Calculated properties

crystal, system, method, remark, log10 of the uptake rate on W(110) over that on SiO2 (150 °C), log10 of the uptake rate on W(110) over that on SiO2 (250 °C), log10 of the uptake rate on W(110) over that on SiO2 (350 °C)
clean W(110) vs. amorphous SiO2 with 4.1 OH/nm², "initial uptake of tetrakis(ethylmethylamido)hafnium after the inhibitor butanal (100 Pa; a full layer wherever it stays), precursor supplied at 10 Pa", transition-state theory on r²SCAN+rVV10 (no better than guessing on published processes), "this method missed its lab check on sticking probabilities; first steps on ideal surfaces, not a film's selectivity; one patch of a glass that a learned potential made; the slab has a lower form; this approach missed its lab check on selectivity; uptake on SiO2 may be too high; uptake on W(110) may be too high", -25.1, -22.4, -20.6